DFT results

formula & space group & system & experiment & theory & result \\
\hline
pyrite-type platinum diarsenide & - & r2SCAN-optimized structure & - & LC-ωPBE & calculated smallest direct band-gap energy E_g,dir 5.35 eV \\
chromium(III) sulphate & #148 & - & a = 8.132, c = 21.943 Å (hexagonal) & vdW-DF-cx & a-axis lattice constant 8.110 Å; cell parameter along the c axis 22.034 Å \\